First-principles data

We ran r²SCAN on hexagonal Ga7Ca12Ba2 (P-6) and found that its energy of formation is -0.35 eV/atom.
We ran r²SCAN on rhombohedral Pd4MgSrSb2 (R-3m) and found that its wavelength (dip in reflectance) is 660 nm and its reflectance (dip in reflectance) is 54 %.
We ran r²SCAN+U on monoclinic WLiKF6 (C2/c) and found that its energy of formation is -2.94 eV/atom.
When triclinic BaGeO3 (P-1) is calculated with r²SCAN shifted to the HSE06 gap, the onset of direct absorption at 1 per μm is 5.48 eV, the theoretical onset above band gap is 0.30 eV, the onset of direct absorption at 10 per μm is 6.37 eV, the direct absorption at 589 nm is 0.00 per μm and the efficiency of an ideal solar cell 0.5 μm thick by direct absorption is 0.0 %.
When triclinic C13H13ClN4O7 (P-1) is calculated with r²SCAN+rVV10, the mean Bader basin volume (C) is 9.4 Å³, the mean Bader basin volume (H) is 5.1 Å³, the mean Bader basin volume (O) is 16.8 Å³, the mean Bader basin volume (N) is 11.6 Å³ and the mean Bader basin volume (Cl) is 5.4 Å³.
When monoclinic SnY4PSe2 (P2/m) is calculated with r²SCAN+rVV10, the reflectance (450 nm) is 33 %, the reflectance (550 nm) is 32 %, the reflectance (633 nm) is 32 % and the reflectance (650 nm) is 32 %.
We ran r²SCAN on cubic Ni4HfSc (F-43m) and found that its mean Bader basin volume (Sc) is 10.3 Å³, its mean Bader basin volume (Hf) is 14.3 Å³ and its mean Bader basin volume (Ni) is 14.0 Å³.
When triclinic CsNaFe9P6O24F2 (P-1) is calculated with r²SCAN+U shifted to the HSE06 gap, the onset of direct absorption at 1 per μm is 4.24 eV, the theoretical onset above band gap is 0.79 eV, the onset of direct absorption at 10 per μm is 6.03 eV, the direct absorption at 589 nm is 0.00 per μm and the efficiency of an ideal solar cell 0.5 μm thick by direct absorption is 0.2 %.